hybrid DFT (HSE06) predicts that oxygen vacancy near the SiO2/GaN(1-100) interface (mixed Ga/Si coordination (1 Ga, 1 Si), 0.7 Å inside a-SiO2 from interface 2) (remark: one site in one model) has a net spin moment (charge state +2) of 0.00 μB and a shortest distance across the vacancy, Si-Ga (charge state +2) of 4.34 Å.
hybrid DFT (HSE06) predicts that Al on Si's site with added H near the interface of nitrided SiO2 on the polar faces of 4H-SiC (3.1 Å into the 4H-SiC from interface 1, the Si face, (0001), of 4H-SiC against nitrided SiO2) (remark: one site in one model) has a net spin moment (charge state 0) of 0.00 μB.
hybrid DFT (HSE06) gives a Si dangling bond (backed by two Si and one O) with B in place of the Si near the interface of HfO2 on Si(001) (at a depth of 0.6 Å in Si, measured from interface 2 between its lower (001) face and HfO2) (remark: one site in one model) a net spin moment (charge state 0) of 0.00 μB, a length of the B atom's shortest bond, to O (charge state 0) of 1.335 Å and an intrinsic atomic orbital (IAO) charge of the B atom (charge state 0) of 0.03 e.
hybrid DFT (HSE06) predicts that a vacant O site near the interface of the HfO2/SiO2 stack on the (001) face of Si (in amorphous SiO2, 0.1 Å from interface 1 with the upper Si(001) face, site coordinated by 2 Si) (remark: one site in one model) has a net spin moment (charge state -1) of 1 μB, a shortest distance across the vacancy, Si-Si (charge state -1) of 4.10 Å and a largest Hirshfeld spin of one atom, on Si (charge state -1) of 0.45 μB.
hybrid DFT (HSE06) predicts that O-deficient site (V_O) with 2 H added, close to the monoclinic HfO2(001)/a-SiO2 interface (d = 1.5 Å from interface 1 into m-HfO2) (remark: one site in one model; the passivant doesn't stay bonded at the defect; its depth differs with its charge) has a net spin moment (charge state +3) of 1 μB and a largest Hirshfeld spin of one atom, on Hf (charge state +3) of 0.34 μB.
hybrid DFT (HSE06) predicts that an O vacancy near the interface of SiO2 on Si(001) under 1.5% biaxial compression (0.3 Å from interface 1 into the Si, bonded to 2 Si atoms) (remark: one site in one model) has a net spin moment (charge state 0) of 0.00 μB and a shortest distance across the vacancy, Si-Si (charge state 0) of 2.54 Å.
hybrid DFT (HSE06) gives interstitial-type H defect near the boundary of non-crystalline HfO2 on non-crystalline InGa3Zn2O8 (amorphous InGa3Zn2O8 layer, 0.6 Å away from interface 2, bonded to 1 oxygen when the charge is +1, and to 1 gallium and 1 hafnium when it is -1) (remark: one site in one model) a net spin moment (charge state +1) of 0.00 μB, a length of the H atom's shortest bond, to O (charge state +1) of 1.025 Å and an intrinsic atomic orbital (IAO) charge of the H atom (charge state +1) of 0.36 e.
r2SCAN+rVV10 gives one Ne atom on free-standing pristine monolayer 1H-MoSe2 (at the transition state for passing through) a net spin moment of 0.00 μB.
hybrid DFT (HSE06) gives an N vacancy with added H near the interface of pseudomorphic Al0.25Ga0.75N on GaN(0001) (1.6 Å into the GaN from interface 1, the Ga face, (0001), of GaN against Al0.25Ga0.75N) (remark: one site in one model; the passivant doesn't stay bonded at the defect) a net spin moment (charge state +2) of 0.00 μB and an intrinsic atomic orbital (IAO) charge of the H atom (charge state +2) of -0.17 e.
hybrid DFT (HSE06) gives a through-layer S divacancy on neighbouring sites of the two faces of free-standing single-layer 1T-PtS2 (remark: such sites, shapes and spins missed their lab check) a net spin moment (charge +2) of 0.0 μB, a net spin moment (charge +1) of 1 μB and a net spin moment (charge -1) of 1 μB.
hybrid DFT (HSE06) gives a Si dangling bond (backed by one Ge, one O and one Si) with added OH near the interface of HfO2/SiO2 on Si0.75Ge0.25(001) strained to Si (0.6 Å below interface 1 on the Si0.75Ge0.25 side, top SiO2/Si0.75Ge0.25(001) interface) (remark: one site in one model) a net spin moment (charge state 0) of 0.00 μB.
hybrid DFT (HSE06) predicts that a Si vacancy near the interface of Si3N4 on Si(001) (5.5 Å into the Si from interface 2, at a site bonded to 4 Si) (remark: one site in one model) has a net spin moment (charge state -1) of 1 μB, a shortest distance across the vacancy, Si-Si (charge state -1) of 2.62 Å and a largest Hirshfeld spin of one atom, on Si (charge state -1) of 0.22 μB.
hybrid DFT (HSE06) gives Au_Mo in free-standing monolayer 2H-MoSe2 (remark: such sites, shapes and spins missed their lab check) a net spin moment (charge +2) of 3 μB, a distance from the Au atom to its nearest neighbour, Se (charge +2) of 2.49 Å, a Bader charge of the Au atom (charge +2) of -0.02 e, a distance from the Au atom to its nearest neighbour, Se (charge +1) of 2.48 Å, a Bader charge of the Au atom (charge +1) of 0.01 e and a distance from the Au atom to its nearest neighbour, Se (charge 0) of 2.46 Å.
hybrid DFT (HSE06) predicts that a-Al2O3/a-In3GaZn2O8 interface with a nearby oxygen vacancy (at a depth of 5.2 Å in amorphous Al2O3 from interface 1, 4-fold coordinated by Al) (remark: one site in one model) has a net spin moment (charge state 0) of 0.00 μB and a shortest distance across the vacancy, Al-Al (charge state 0) of 2.77 Å.
DFT (r2SCAN) gives an extra Mo atom in amorphous hydrogenated SiC (SiC:H) containing 42% H (defect charge +1, energetically preferred site of each cell, arithmetic mean over cells) (remark: the glass is a bond-switching model) a net spin moment of 1 μB.
hybrid DFT (HSE06) gives a vacant O site with 2 hydrogen atoms introduced, located close to where amorphous Al2O3 meets the (001) face of bixbyite In2O3 (depth into In2O3 (bixbyite) from interface 1: 7.3 Å) (remark: one site in one model; the passivant doesn't stay bonded at the defect) a net spin moment (charge state +4) of 0.00 μB.
hybrid DFT (HSE06) predicts that an N DB with two Si back bonds and one Ga back bond near the Si3N4/Al0.25Ga0.75N interfaces on the polar faces (1.1 Å into the amorphous Si3N4 from interface 1, the metal face, (0001), of Al0.25Ga0.75N against Si3N4) (remark: one site in one model) has a net spin moment (charge state 0) of 1 μB, a length of the N atom's shortest bond, to Si (charge state 0) of 1.801 Å, an intrinsic atomic orbital (IAO) charge of the N atom (charge state 0) of -0.76 e and a largest Hirshfeld spin of one atom, on N (charge state 0) of 0.59 μB.
hybrid DFT (HSE06) predicts that an O vacancy decorated with NH near the interface of amorphous SiO2 on amorphous InGaZnO4 (d_int = 0.8 Å (in a-InGaZnO4, from interface #1)) (remark: one site in one model) has a net spin moment (charge state 0) of 0.00 μB.
hybrid DFT (HSE06) gives a-Al2O3/a-InGaZnO4 interface with a nearby oxygen vacancy (site with 1 Al, 1 Ga and 1 In neighbors in amorphous InGaZnO4, 0.7 Å away from interface 2) (remark: one site in one model) a net spin moment (charge state +2) of 0.00 μB and a shortest distance across the vacancy, Ga-In (charge state +2) of 3.46 Å.
hybrid DFT (HSE06) gives defect complex of an oxygen vacancy and an added nitrogen atom near the a-Al2O3/a-InGaZn4O7 heterointerface (d_int = 0.2 Å (in a-Al2O3, from interface #1)) (remark: one site in one model) a net spin moment (charge state -1) of 0.00 μB, a length of the N atom's shortest bond, to Ga (charge state -1) of 1.859 Å and an intrinsic atomic orbital (IAO) charge of the N atom (charge state -1) of -1.32 e.
hybrid DFT (HSE06) predicts that a Ga dangling bond (backed by three N) with Si in place of the Ga near the interface of SiO2 on the polar faces of Al0.25Ga0.75N (0.6 Å deep in Al0.25Ga0.75N, measured from interface 1, its cation face (0001) adjoining SiO2) (remark: one site in one model; the defect moves or rebonds away from this site) has a net spin moment (charge state -2) of 0.00 μB, a length of the Si atom's shortest bond, to N (charge state -2) of 1.788 Å and an intrinsic atomic orbital (IAO) charge of the Si atom (charge state -2) of 0.70 e.
hybrid DFT (HSE06) gives a Ga vacancy near the interface of Al2O3 on GaN(0001) (6.1 Å into the GaN from interface 1, the Ga face, (0001), of GaN against Al2O3, at a site bonded to 4 N) (remark: one site in one model) a net spin moment (charge state 0) of 3 μB, a shortest distance across the vacancy, N-N (charge state 0) of 3.44 Å and a largest Hirshfeld spin of one atom, on N (charge state 0) of 0.71 μB.
hybrid DFT (HSE06) predicts that selenium ad-atom on a single freestanding sheet of 2H-phase MoTe2 (remark: may be a broken-symmetry spin state; such sites, shapes and spins missed their lab check) has a net spin moment (charge -1) of 1 μB.
hybrid DFT (HSE06) gives interstitial-type H defect near the boundary of non-crystalline Al2O3 on non-crystalline SiO2 (host a-Al2O3, depth from interface 2: 2.5 Å, bonded neighbors: 1 O at q = +1, 2 Al at q = -1) (remark: one site in one model) a net spin moment (charge state 0) of 1 μB, a length of the H atom's shortest bond, to O (charge state 0) of 1.284 Å, an intrinsic atomic orbital (IAO) charge of the H atom (charge state 0) of 0.09 e and a largest Hirshfeld spin of one atom, on H (charge state 0) of 0.25 μB.